Computed values

Zn2SSe [#115] by vdW-DF-C09 → average volume per atom 20.7 A^3/atom
AgCu2Ga [#216] by GGA-PBEsol → average volume per atom 13.6 A^3/atom
Ga4PAs3 [#160] by PET-OMat-S+D3(BJ) (machine-learned potential) → average volume per atom 22.2 A^3/atom
HfTa2O6 [#164] by optB86b-vdW (remark: doubtful: it includes the strain energy of another functional's geometry) → heat of formation -2.96 eV atom⁻¹
zinc-blende ZnSe [#216] by GGA-PBEsol → theoretical lowest direct band-gap energy E_dir 1.233 eV [observed: band gap 2.58 eV (sphalerite, at Γ)]
Li2VNbO6 [#148] by MACE-MPA-0+D3(BJ) (machine-learned potential) (remark: without LO-TO splitting) → highest optical phonon frequency at Γ 843 cm-1
NaLiAl2S4 [#20] by optB88-vdW → reciprocal of the direction-averaged inverse hole effective mass 1.074 mₑ
Al2TeSe [#160] by DFT-LDA → average volume per atom 27.1 A^3/atom
MnCdSeTe [#156] by PET-OMat-S (machine-learned potential) → arithmetic mean of the Voigt and Reuss shear moduli 7.76 GPa, isotropic Young's modulus in the Voigt–Reuss–Hill (VRH) scheme 22.20 GPa, stiffness matrix element C11 69.92 GPa, stiffness matrix element C12 40.66 GPa, stiffness matrix element C13 44.18 GPa, stiffness matrix element C33 83.32 GPa
B20 NiSi, +2% equibiaxial strain in (001), other strain components zero by GGA-PBE → average nearest-neighbor distance ⟨d_NN⟩ 2.397 Å, shortest Si nearest-neighbour distance 2.397 Å, maximum distance from Si to its first-shell neighbors 2.502 Å
Tl6CoO4 [#137] by PBE+U → average volume per atom 27.2 A^3/atom
Ni5Ge3 [C2/c], -1% biaxial strain in the (100) plane by GGA-PBEsol → maximum distance from Ge to its first-shell neighbors 2.662 Å, (100) out-of-plane strain 1.012 %